Simulation summary

formula, symmetry, case, functional, film refractive index at 248 nm, imaginary refractive index k of the film at 248 nm
rhombohedral MgCa5Sr4Te10, "R-3m, #166", "gap: G0W0, wavelength: 248, period: 100, width: 30, height: 150", "r2SCAN with the gap of G₀W₀@r2SCAN, with independent particles", 3.22, 1.12
tetragonal ZnCd2Mg4Li14Si7Te28, "I-4, #82", "gap: HSE06, wavelength: 248, period: 100, width: 30, height: 150", "r2SCAN with the gap of HSE06, with independent particles", 2.78, 1.60